Simulation summary

tetragonal HoCr2Si2 [I4/mmm] was studied in r2SCAN meta-GGA, where its 450 nm reflectance equals 40 %, its 550 nm reflectance equals 50 %, its 633 nm reflectance equals 55 % and its 650 nm reflectance equals 53 %.